DFT results

α-cristobalite SiO2(101) with 4.9 single silanols per nm², C atom (bonded to 2 H and 2 C; one of 3 alike) of intact adsorbed Y(EtCp)3, coverage 0.61 per nm²; PBEsol ΔSCF on r2SCAN+rVV10 geometries (remark: its lab check passed, but had no case like this); C 1s BE (vs. E_vac of the adsorbate-free surface, one-point calibration to experiment) 290.04 eV
clean (111) surface of Cu2O, C atom (bonded to O and Mo, and to O and 2 Cu of the surface) of intact adsorbed Mo(CO)6, adsorbed at a surface density of 0.81 × 10¹⁴ per cm²; PBEsol ΔSCF on r2SCAN+rVV10 geometries (remark: its lab check passed, but had no case like this; another termination may be more stable; the surface is metastable, as it has a lower form; partly dissociated, with a bond stretched by over 18%; includes a rearrangement of the slab; a bond of the surface opens; less sure, as electrons probably drifted into a level that the hole pulls down); C 1s BE (vs. E_vac of the adsorbate-free surface, one-point calibration to experiment) 292.37 eV